First-principles data

According to r²SCAN, the (001) tetragonal Sc2AlN3 surface (I4/mmm) (13.1 Å thick film) has a theoretical bandgap energy of 0.52 eV.